At the r2SCAN meta-GGA level, SnRu2Zr3La2Te [P4/nmm] shows a ΔEf of -0.94 eV per atom.
According to r2SCAN meta-GGA, AlCa6P5 [P6_3/mcm] has a ΔEf of -1.25 eV per atom.
When Pb3O4 (red lead, P42/mbc) is measured, the formation enthalpy is -171.7 kcal/mol (298 K). At the r2SCAN meta-GGA level, Pb3O4 [P-42_1c] shows a ΔEf of -1.14 eV per atom.
At the r²SCAN+rVV10 level, Ba4Ge3Bi [Amm2] shows a ΔEf of -0.77 eV per atom.
At the r2SCAN meta-GGA level, Sc3Ca2Ge3 [P6_3/mcm] shows a ΔEf of -0.73 eV per atom.
At the r²SCAN+rVV10 level, Ir8As8Te3Se5 [P1] shows a ΔEf of -0.57 eV per atom.
At the r²SCAN+U level, CaNi2O5 [Pmmn] shows a ΔEf of -1.35 eV per atom.
At the r2SCAN meta-GGA level, SnTaLu2C2 [P6_3/mmc] shows a ΔEf of -0.77 eV per atom.
According to r2SCAN meta-GGA, Ba2Ac2FeCrTi2O12 [I-42d] has a ΔEf of -3.19 eV per atom.
According to r²SCAN+rVV10, ZnN4H8Cl2 [C2/m] has a ΔEf of -0.49 eV per atom.
At the r2SCAN meta-GGA level, InTiSbO6 [P312] shows a ΔEf of -2.21 eV per atom.
At the DFT-LDA level, ThBaSbS [P4/nmm] shows a ΔEf of -1.53 eV per atom.